Task: estimate the ωB97X-D3(BJ) result for gaseous PhCHO⁻ (doublet, anion of: benzaldehyde).
Answer: bond distance d(C–O) 1.264 Å, shortest C–H bond length 1.094 Å, r_max(C–H) 1.122 Å, shortest C–C bond length 1.383 Å and longest C–C bond 1.440 Å